We ran r2SCAN+rVV10 on SiHMe3 adsorbed on hydroxylated bixbyite In2O3(111), with 3.4 bridging OH per nm² (coverage 0.56 per nm², intact) (remark: not checked against measurements; at best metastable, as a reacted form is lower in r2SCAN+rVV10) and found that its adsorption energy E_ads (negative = exothermic) is -0.70 eV. When an O atom (bonded to 1 Ga and 2 Zn; 3.17 Å from the defect) at an O vacancy holding one H (charge -1; as H on metal; the missing O was bonded to 4 Zn; nearest metals Zn at 1.6 Å, Zn at 1.8 Å, Zn at 1.8 Å, Zn at 2.5 Å and Zn at 3.4 Å) in amorphous GaZnO_x (Ga/Zn = 1/5) is calculated with r2SCAN (remark: not checked against measurements; a learned potential made the glass; metals trap two of the electrons, and in HSE06 such forms are almost never as stable as charge +1; without the cell's charged background, about 0.2 eV higher per unit of positive charge; with the core hole its sign may differ), the O 1s binding energy shift in the initial-state approximation, relative to the O mean in the pristine film is -0.08 eV and the initial-state chemical shift of the O 1s XPS binding energy from the same atom's defect-free value is 0.03 eV. When an Au-on-Ga substitution in β-gallia (neutral defect on the octahedrally coordinated Ga site) is calculated with r2SCAN + T-matrix (remark: not checked against measurements), the frequency of the lowest phonon-scattering resonance, sharp or broad, determined from scattering phase shifts is 3.1 THz. When an ordered monolayer of the phosphonic acid C6H7O3P (R-PO(OH)2 → RPO3H* + ½ H2, R = phenyl) on pristine Cu(110) (areal density 3.19 nm⁻², 2-molecule supercell) is calculated with optB88-vdW on rev-vdW-DF2 geometries (remark: not checked against measurements; a thicker slab binds a little more weakly), the reaction energy per molecule relative to the uncoated surface and gas-phase molecules (negative = favorable) is -2.34 eV. When a C atom (in C9H21O3Ti; bonded to 3 H and C; C-C 1.52 Å; one of 2 alike) of the adsorbed product of the step Ti(OiPr)4 → Ti(OiPr)3* + OiPr* on pristine wurtzite ZnO(10-10) (surface coverage 0.75 nm⁻²) is calculated with r2SCAN on r2SCAN+rVV10 geometries (remark: the product may have lower forms), the Q_Bader of C (ground state) is 0.28 e, the C Bader charge (core-hole state, incl. hole charge) is -1.08 e, the increase in the adsorbate's Bader electron population with the core hole (an overestimate of the charge transfer) is 0.19 and the initial-state ΔBE(C 1s) range across like atoms (max − min) is 0.34 eV. We ran r2SCAN-D4/SMD//B3LYP-D4 on HCl-induced splitting of Zr(OH)2F-OZr(OH)3 (ZrO2 model cluster) at its Zr–O bond under aqueous conditions (with 3 extra waters treated explicitly, 1 mol L⁻¹ preassembled etchant, metal first coordinates the incoming group) (remark: this method missed its lab check; the metal has fewer neighbors than in many solids, so may react far more easily than its film; the metal may hold too few waters; ωB97M-V's barriers on metals are below measured ones; forms with a further bridge, which can be much lower, were left out) and found that its ΔG‡ at 25 °C (maximum rise in G from the reactants or any prior on- or off-path minimum) is 53.2 kJ/mol and its lg(k/s⁻¹) per bond from Eyring theory at 25 °C and c(preassociated etchant) = 1 mol/L is 3.5. We ran HISS on interstitial hydrogen near the interfaces of a ZrO2/SiO2 bilayer dielectric on Si(001) (0.7 Å into the amorphous SiO2 from interface 2, the first interface of SiO2 with ZrO2, bonded to 1 O at charge +1, bonded to 2 Zr at charge -1, Fermi level at the VBM of Si, against H2 molecules) (remark: one site in one model; its depth differs with its charge; not checked against measurements) and found that its formation energy, charge state -1 is 0.94 eV. We ran r2SCAN on an O atom (bonded to 1 In and 3 Zn; 3.77 Å from the defect) at an O vacancy holding one H (charge -1; as H on metal; the missing O was bonded to 2 In and 2 Zn; nearest metals Zn at 1.9 Å, In at 1.9 Å, Zn at 2.4 Å, In at 2.6 Å and Zn at 3.0 Å) in amorphous InZnO_x (In/Zn = 1/2) (remark: not checked against measurements; a learned potential made the glass; it may ionize in a larger cell; metals trap two of the electrons, and in HSE06 such forms are almost never as stable as charge +1; without the cell's charged background, about 0.2 eV higher per unit of positive charge; with the core hole its sign may differ) and found that its O 1s binding energy shift in the initial-state approximation, relative to the O mean in the pristine film is -0.24 eV and its initial-state chemical shift of the O 1s XPS binding energy from the same atom's defect-free value is -0.25 eV. When an H atom (of a hydroxyl; nearest O at 0.979 and 2.01 Å; its O has Ga at 2.04 Å (which has 5 O), Zn at 2.08 Å (4 O)) at interstitial H (charge +1; as a hydroxyl; nearest metals Ga at 2.4 Å, Zn at 2.5 Å, Zn at 2.6 Å, Zn at 2.8 Å and Ga at 2.9 Å) in amorphous GaZnO_x (Ga/Zn = 1/2) is calculated with r2SCAN (remark: such values missed their lab check, which had only other elements; a learned potential made the glass; includes a lasting rearrangement of the glass), the electric quadrupole coupling constant C_Q of the ²H nucleus is 0.255 MHz and the electric-field-gradient (EFG) asymmetry η is 0.07. When Ga on Al's site next to La on Al's site in alpha-Al2O3 [R-3c] (charge +1, spin 1/2, about C1 symmetry, nucleus: Al with 6 O at 1.83 to 1.95 Å, 1.92 Å from the atom with the most spin) is calculated with HSE06 (remark: the isotropic part lacks core polarization), the principal ²⁷Al hyperfine coupling of smallest magnitude is -8.88 MHz, the aluminum-27 A-tensor principal value ranked second by magnitude is -15.0 MHz and the ²⁷Al principal hyperfine constant Aii (largest in magnitude) is -15.2 MHz. When an F atom (bonded to Hf of the surface; F-surface Hf 2.01 Å) of reacted NF3 (split into NO (with O from the slab, with no bond to the surface) and 3 × F (on Hf)) on fluorinated monoclinic HfO2(001), with 7.6 bridging F per nm² (coverage 0.95 per nm²) is calculated with r2SCAN ΔSCF on r2SCAN+rVV10 geometries (remark: not checked against measurements; one of several forms of this termination; the surface is metastable, as it has a lower form; other products may be lower), the EB(F 1s) − EB(F 1s, F bonded to N in NF3 gas) is -5.03 eV, the F 1s CLS in the initial-state approximation, relative to F bonded to N in isolated NF3 molecules is -2.80 eV and the electronic relaxation part of the fluorine 1s XPS shift, referenced to F attached to N in NF3 vapour is -2.23 eV. When an antiparallel bilayer of GaSe-type GaTe sliding from AbbA BaaB to AbbA CbbC stacking (anion positions in capital letters, lowest atomic plane first) is calculated with rev-vdW-DF2 (remark: not checked against measurements), the unit-cell parameter frozen at the single-layer value is 4.094 Å.